How well do first-principles methods describe hexagonal V5Si3?

Density: experiment: 5.27 g/cm³ (hexagonal, Mn5Si3 type, phase marked (C) in the table) | calculated: DFT-PBEsol 5.466 g/cm³; DFT-r2SCAN 5.36 g/cm³; DFT-PBE 5.31 g/cm³
Lattice constant c: experiment: 4.842 Å (hexagonal, Mn5Si3 type, phase marked (C) in the table); 4.832 Å (Mn5Si3 type) | calculated: DFT-r2SCAN 4.798 Å; DFT-PBEsol 4.779 Å; DFT-PBE 4.835 Å
Lattice constant a: experiment: 7.121 Å (hexagonal, stabilized by carbon, boron or nitrogen); 7.135 Å (D8_8); 7.141 Å (Mn5Si3 type, carbon-stabilised) | calculated: DFT-PBE 7.116 Å; DFT-r2SCAN 7.086 Å; DFT-PBEsol 7.054 Å